Calculations on zinc blende AlN with Zn on 12.5% of the cation sites and Ti on 12.5% of the cation sites (stress-free, one quasi-random Al36Zn6Ti6N48 cell) with PBEsol (remark: not checked against measurements) yield a cell length a of 4.424 angstrom.
Calculations on defect-pyrochlore BaCeO3 (stress-free) with r²SCAN+rVV10 (remark: not checked against measurements; the defect-pyrochlore cell's phonons weren't tested) yield a total energy referenced to the perovskite polymorph of 1182.8 meV per formula unit.
Calculations on one impact of a neutral 6.8 eV Xe atom on bare Pt(111) (incident at 45° from the normal, on a line that passes 1.71 Å from Pt at the top and 0.47 Å from Pt at the top, slab at 0 K, depths below the host's highest atom, negative above it) with r²SCAN molecular dynamics (remark: one trajectory, not a mean) yield a distance from the projectile to the nearest atom at 112.7 fs of 2.24 angstrom, a distance from the projectile to the nearest atom at 134.2 fs of 2.44 angstrom, a distance from the projectile to the nearest atom at 188.1 fs of 2.59 angstrom, a distance from the projectile to the nearest atom at 238.8 fs of 3.37 angstrom, a distance from the projectile to the nearest atom at 289 fs of 4.07 angstrom and a distance from the projectile to the nearest atom at 339.5 fs of 4.64 angstrom.
With ωB97M(2) with measured sublimation enthalpies and rev-vdW-DF2's formation energy of the solid, we obtain for the reaction Ni(iPr-dad)2(g) + AlI3(g) → NiAl(s) + 6 C2H2(g) + 4 HCN(g) + 13/2 H2(g) + 3 HI(g) (iPr-dad: 1,4-diisopropyl-1,4-diazabutadiene) (remark: the same calculation in ωB97M-V missed its lab check) a ΔrH(298 K) of 21.97 eV.
With PBEsol, we obtain for monoclinic (P21/c) ZrO2 with Sc on 6.25% of the cation sites and Mo on 3.12% of the cation sites (stress-free, one quasi-random Zr29Sc2MoO64 cell) an εr^S (static, mean) of 21.3, a lowest eigenvalue of the clamped static dielectric tensor of 17.2, an intermediate principal value of the clamped static dielectric tensor of 22.2 and a largest eigenvalue of the static dielectric tensor at fixed strain of 24.5.
Calculations on the reaction WH2Cp2* → WH2(cyclo[CCHCHCHCH])(Cp)* + H* on W(110) with optB88-vdW//rev-vdW-DF2 (remark: the same calculation in rev-vdW-DF2 missed its lab check; it probably has a faster way to split) yield an activation energy from the adsorbed reactant of 0.79 eV and an ETS − E(gas-phase reactant) of -4.01 eV.
With PBEsol on rescaled r²SCAN geometries, we obtain for a self-supporting film (orientation (100), thickness 0.44 nm) of Ru2Si in Pnma (10 atomic layers, both faces Ru-terminated and cut 0.18 Å above the next Si layer, 300 K, current along [010]) (remark: not checked against measurements; functionals differ widely on its moments) a width-normalized ballistic conductance at ΔEF = -0.2 eV of 5.66 G₀/nm, a width-normalized ballistic conductance at ΔEF = -0.1 eV of 5.29 G₀/nm, a width-normalized ballistic conductance at ΔEF = +0.1 eV of 4.44 G₀/nm and a width-normalized ballistic conductance at ΔEF = +0.2 eV of 3.56 G₀/nm.
Calculations on the gas-phase reaction InMe2(vinyl) → InHMe2 + C2H2 with PBE0-D3(BJ) (remark: not checked against measurements) yield a ΔH‡ (298 K), one step of 215.6 kJ mol⁻¹ and a ΔS^‡ for one step at 298 K, 1 bar of -12 J/(mol K).